DFT results

At the BLYP level, the Sr-Ca-La-Pt compound SrCaLa<sub>2</sub>Pt<sub>8</sub> [C2/m, No. 12] shows a density of states within about 0.4 eV of the Fermi energy of 0.642 states/eV per atom.
At the BEEF-vdW level, SnGe<sub>3</sub>S<sub>2</sub>Se<sub>6</sub> [Pm, No. 6] shows a density of states within about 0.4 eV of the Fermi energy of 0.276 states/eV per atom.
According to r2SCAN, the Ni-Cu compound NiCu<sub>2</sub> [Cmcm, No. 63] (remark: doubtful: the average over energy may be far from the value at the Fermi level itself, and can even change the other way) has a density of states within about 0.4 eV of the Fermi energy of 0.729 states/eV per atom.
According to PBEsol, Zn3Ge3P3Sb2As [Cm] has a density of states within about 0.4 eV of the Fermi energy of 0.081 states/eV per atom, a frequency of the highest optical mode at Γ in the computed cell of 360.6 cm^-1 and an energy relative to the composition-weighted average of ZnGePAs and ZnGePSb in their R3m forms of -0.231 meV atom⁻¹.